DFT results

| formula | symmetry | system | method | distance from the Mn atom to its nearest neighbour, Sb (charge 0) [Å] | displacement of the Mn atom from the lattice site (charge 0) [Å] | distance from the Mn atom to its nearest neighbour, Sb (charge -1) [Å] | displacement of the Mn atom from the lattice site (charge -1) [Å] |
|---|---|---|---|---|---|---|---|
| gallium aluminum antimonide (GaAlSb2) | P-4m2 | manganese substituting for aluminum (MnAl), atomically ordered alloy | DD-RSH-CAM | 2.72 | 0.01 | 2.73 | 0.01 |